TiMoN2 in I41/amd, on the lattice of TiNbN2 by LDA => density of states N(E) averaged over approximately E_F ± 0.2 eV 0.648 states/eV per atom
Hf5GeN8 in R-3m by LDA (remark: doubtful: it includes the strain energy of another functional's geometry) => alloy formation enthalpy from the Fd-3m parent compounds Ge3N4 and Hf3N4 105.6 meV atom⁻¹
monoclinic AsCd3ClI2 in Pm, lattice fixed to that of Cd3SbClI2 by HSE06 => theoretical band gap 1.59 eV
monoclinic BiInO4 in P2/c by LDA => atomic volume 12.9 Å³ per atom
rhombohedral Cd2MgO4Zn in R3m, strained +3.6% in shear between [0001] and [11-20] by HSE06 => theoretical E_g (direct) 1.535 eV, strain energy E_s 1.156 meV atom⁻¹, tangential stress 0.729 GPa
orthorhombic AgPdTi4 in Cmmm by MACE-MPA-0 (machine-learned potential) => G_VRH 42.88 GPa, Young's modulus (Voigt–Reuss–Hill average) 116.2 GPa, polycrystalline Poisson's ratio ν (Hill average) 0.354, aggregate compressional wave velocity V_P 5.296 km/s, polycrystalline shear wave velocity 2.515 km/s, θ_D^el 330.4 K
tetragonal Cu2NbTi3 in P4/mmm by optB86b-vdW (remark: doubtful: it includes the strain energy of another functional's geometry) => ΔH_f -0.01 eV per atom
triclinic Ga4S5Se3 in P1, -1.2% equibiaxial strain in (001) by GGA-PBEsol => strain energy E_s 1.238 meV atom⁻¹, average in-plane stress (tensile positive) -0.762 GPa
Ag3Al5 in P4mm by PET-OMat-S (machine-learned potential) => elastic constant C44 20.68 GPa, polycrystalline Poisson's ratio ν (Hill average) 0.377, aggregate compressional wave velocity V_P 4.468 km/s, polycrystalline shear wave velocity 1.983 km/s, θ_D^el 260.3 K
rhombohedral AsIMgSr in R-3m by rVV10 (remark: without LO-TO splitting) => highest phonon wavenumber at q = 0 (without LO–TO splitting) 276 cm^-1
tetragonal As2AuBaNb in I-4m2 by HSE06 => density of states N(E) averaged over approximately E_F ± 0.2 eV 0.713 states/eV per atom
tetragonal GeTe2 in I4/mcm by GGA-PBEsol (remark: doubtful) => density of states N(E) averaged over approximately E_F ± 0.4 eV 0.331 states/eV per atom
tetragonal SbSiV in P4/nmm by HSE06 => density of states N(E) averaged over approximately E_F ± 0.2 eV 0.144 states/eV per atom
FrKI2 in R-3m, -3% biaxial strain in the (0001) plane by GGA-PBEsol (remark: without LO-TO splitting) => highest phonon wavenumber at q = 0 (without LO–TO splitting) 111 cm^-1
ilmenite-type MnO3Zn by r²SCAN (remark: without LO-TO splitting) => highest phonon wavenumber at q = 0 (without LO–TO splitting) 688 cm^-1
tetragonal Ru2Si in I4/mmm, lattice fixed to that of Pt2Si by HISS => theoretical band gap 0.00 eV